1. Ir(111), with a quarter layer of O in fcc hollows (2×2), surface Ir atom (bonded to 9 Ir, and to C of the adsorbate; 1.2 Å below the adsorbate-free surface's top heavy atom) beside the adsorbed product of the step Pt(MeCp)Me3 → C9H15Pt* + H* (Pt(MeCp)Me3 dissociates at a C-H bond of the ring's methyl), coverage 0.98 per nm²: r2SCAN ΔSCF on r2SCAN+rVV10 geometries (remark: its lab check passed, but had no case like this; the product may have lower forms) binding energy E_b of the iridium 4f7/2 level with respect to the Fermi energy after calibration to one experimental line 60.35 eV, binding energy offset of the iridium 4f7/2 photoemission peak from the substrate's own peak -0.46 eV, ΔBE_initial(Ir 4f7/2) vs. substrate peak -0.55 eV, final-state term of ΔE_B(Ir 4f7/2) relative to the substrate peak 0.09 eV